First-principles data

Task: estimate the DFT-r2SCAN result for cubic NaPdSb in F-43m, No. 216.
Answer: bandwidth of hyperbolic dispersion 0.00 eV, CIELAB chroma C*_ab 46, L* colour parameter 87, CIELAB a* -2, CIE b* 46 and smallest eigenvalue of the plasma frequency tensor 6.30 eV

Q: What does DFT-r2SCAN give for rhombohedral Ni2H in R3m, No. 160?
A: The theoretical density is 8.10 g/cm³, the ΔE vs. competing phases is 72 meV/atom, the crystal binding energy relative to isolated atoms is 3.82 eV atom⁻¹ and the N(E_F) is 0.81 per eV per atom.

Task: estimate the DFT-r2SCAN result for chalcopyrite BeSiP2.
Answer: V/N 16.7 A^3/atom

Q: What does r2SCAN+D4 give for orthorhombic antimonyl bromide in Pnma, No. 62?
A: The calculated bandgap energy is 2.96 eV.

Task: estimate the DFT-r2SCAN result for Pt4ZnInSi in P4/mmm.
Answer: net spin moment 0.00 Bohr magnetons per atom

Q: What does r2SCAN+rVV10 give for monoclinic Hg4TaCl6 in Pm, No. 6 (wavelength: 633, thickness: 10)?
A: The smallest eigenvalue of the plasma frequency tensor is 0.06 eV, the ratio of the second-largest to the largest principal plasma energy is 0.54, the width of the transparency window above the lowest plasmon is 0.00 eV, the spectral reflectance at 633 nm is 41 %, the LSPR quality factor −ε′/ε″ (λ = 633 nm) is 0.00 and the L* colour parameter is 63.

Task: estimate the r2SCAN+rVV10 result for CsNbCl6 in R-3.
Answer: net spin moment 0.00 Bohr magnetons per atom

Task: estimate the r2SCAN+rVV10 result for tetragonal RbWO2F2 in P4/mmm, No. 123.
Answer: width of the transparency window above the lowest plasmon 1.82 eV, bandwidth of hyperbolic dispersion 1.97 eV, CIELAB chroma C*_ab 82, L* colour parameter 67, CIELAB a* 18 and CIE b* 80

Task: estimate the DFT-r2SCAN result for triclinic rubidium auride in P-1, No. 2.
Answer: theoretical density 6.96 g/cm³, ΔE vs. competing phases 29 meV/atom, crystal binding energy relative to isolated atoms 2.39 eV atom⁻¹ and N(E_F) 0.03 per eV per atom
Experimentally, RbAu (CsCl type, Pm-3m) has a density of 6.78 g/cm³.

Task: estimate the DFT-r2SCAN result for cubic Hf6PbSn in Pm-3, No. 200.
Answer: ΔH_f -0.15 eV atom⁻¹

Q: What does DFT-PBEsol give for CsCl-type ScCu (wavelength: 555, thickness: 10)?
A: The CIE b* is 11, the CIELAB chroma C*_ab is 13, the flat-surface solar absorptance is 41 %, the daylight transmittance at a film thickness of 10 nm is 50 %, the bandwidth of hyperbolic dispersion is 0.00 eV and the absolute reflectance anisotropy between polarizations at 555 nm is 0 points.

Q: What does DFT-r2SCAN give for rhombohedral SnCl3 in R-3, No. 148?
A: The V/N is 31.1 A^3/atom.

Q: What does DFT-r2SCAN give for tetragonal uranyl sulphate in P4_122, No. 91?
A: The calculated smallest valence-to-conduction band separation at the same k-point is 2.57 eV.

Q: What does DFT-PBEsol give for rhombohedral Nb2Zn3Ga3 in R-3m, No. 166?
A: The electron-phonon resistivity at 300 K is 13.7 μΩ·cm.

Q: What does DFT-r2SCAN give for tetragonal Fe2IrPt in I4/mmm, No. 139?
A: The max. atomic moment is 3.29 Bohr magnetons, the saturation magnetisation μ_0M_s is 0.00 T, the spin polarization ratio at the Fermi energy (absolute value) is 0.0 % and the ferromagnetic stabilization energy relative to the lowest competing magnetic order is -141 meV per magnetic atom.
Experiment gives FePt0.5Ir0.5 (alloy) an ordered moment of 3 μB (powder, for Fe, neutron diffraction).

Task: estimate the DFT-r2SCAN result for A15 triniobium germanide in Pm-3n, No. 223.
Answer: theoretical density 8.56 g/cm³, ΔE vs. competing phases 50 meV/atom, crystal binding energy relative to isolated atoms 6.13 eV atom⁻¹ and N(E_F) 1.34 per eV per atom
In the lab, it shows a density of 8.47 g/cm³ (β-W type, X-ray density).